DFT results

Crystal & Symmetry & System & observed & Theory & Remark & Result \\
\hline
Zn$_{2}$MnO$_{4}$ & Pbam, #55 & - & - & r²SCAN & - & net magnetic moment 0.00 μB per atom \\
BaCrTeO$_{6}$ & C2, #5 & - & - & r2SCAN+U & - & largest atomic moment 1.69 μB; magnetisation 0.00 T; lead of parallel spins over the best other order -2 meV per magnetic atom \\
ordered Hf$_{0.8}$Ti$_{0.2}$N & R-3m, #166 & - & - & r²SCAN & - & bulk modulus 278 GPa \\
calcite-type scandium borate & - & - & - & HSE06 & - & complexity factor of the electrons in HSE06 2.8; electron mass in HSE06, in the lightest direction 1.47 mₑ; electron mass in HSE06, in the heaviest direction 1.48 mₑ; least vertical distance from the electrons' band to the next, near its edge, in HSE06 0.32 eV; assured complexity factor of the electrons in HSE06 2.8; assured density-of-states mass of the electrons in HSE06 2.95 mₑ \\
Zn$_{4}$Fe$_{4}$ScRh$_{3}$O$_{16}$ & C2/m, #12 & - & - & HSE06 & - & net magnetic moment 0.00 μB per atom \\
zircon-type hafnium silicate & - & neutral O vacancy defect (VO) & - & r²SCAN & - & change of the net moment by a vacancy 0.00 μB \\
Cd32Be7AuTe40 & I-4 & - & - & r2SCAN+rVV10 & - & formation energy -0.47 eV per atom \\
ThNi$_{5}$Si$_{3}$ & Pnma, #62 & - & - & r²SCAN & - & volume 13.3 Å³ per atom \\
BaCa$_{3}$Ti$_{8}$F$_{40}$ & Cm, #8 & - & - & PBE0 & - & formation energy -3.71 eV per atom \\
ordered Cd$_{0.5}$Zn$_{0.5}$S & P-4m2, #115 & - & - & HSE06 & - & formation energy -0.86 eV per atom \\
Bi$_{2}$HgSe$_{4}$ & C2/m, #12 & - & - & r2SCAN+rVV10 & - & volume 28.4 Å³ per atom \\
LaSn2 & Cmmm & - & - & r²SCAN & - & shear modulus 28 GPa; Young's modulus 70 GPa \\
PdPt$_{2}$Bi$_{2}$ & R-3m, #166 & - & - & r2SCAN+rVV10 & - & shear modulus 28 GPa; Young's modulus 79 GPa \\
HoThCo$_{4}$ & Pmmm, #47 & - & - & r²SCAN & - & bulk modulus 112 GPa \\
SrLaIn & P63/mmc & (10-13) surface & - & r²SCAN & perhaps lowered by a distortion & surface energy 0.73 J/m² \\
In$_{3}$AsS$_{2}$(013) surface & Immm, #71 & - & - & r²SCAN & - & work function 4.18 eV \\
Ti$_{8}$C$_{3}$N$_{2}$(221) surface & C2/m, #12 & - & - & r²SCAN & - & adsorption energy of whole H2O in r2SCAN -0.83 eV \\
Be$_{15}$SnSe$_{8}$S$_{8}$ & Fmm2, #42 & - & - & r²SCAN & - & electronic permittivity by r2SCAN 5.88 \\
InSn$_{3}$Sb & P2$_{1}$/m, #11 & - & - & r2SCAN+rVV10 & - & calculated band gap 0.00 eV \\
BaCoO2 & P3121 & (0001) surface & - & the study of adsorption in HSE06 (starting from r2SCAN's structures) & - & adsorption energy of H by HSE06 -0.33 eV \\
Ca2Eu2Mg2N & I41/amd & - & - & r2SCAN+rVV10 & - & calculated band gap 0.00 eV \\
orthorhombic Ru$_{2}$Ge$_{3}$ & - & - & band gap 0.52 eV (orthorhombic, resistivity vs temperature) & HSE06 & - & calculated band gap 0.87 eV \\
Zr$_{23}$RuN$_{12}$ & Pmm2, #25 & - & - & r²SCAN & - & calculated band gap 0.00 eV \\
CuMg$_{24}$Zn$_{7}$Te$_{32}$ & P-42m, #111 & - & - & r2SCAN+rVV10 & - & formation energy -0.86 eV per atom \\